Simulation summary

Compound & System & Functional & Remark & Barrier to reach the tetragonal phase [meV per formula unit] \\
\hline
polar orthorhombic (Pca21) HfO2 with Gd on 12.5% of the cation sites and compensating vacancies on 3.12% of the O sites & (111) film, -2% biaxial strain, Hf28Gd4O62 SQS cell, homogeneous polarization switching via the tetragonal phase & r2SCAN+rVV10 & not checked against measurements; the tetragonal structure is distorted; the reversed state isn't stable & 43.7 \\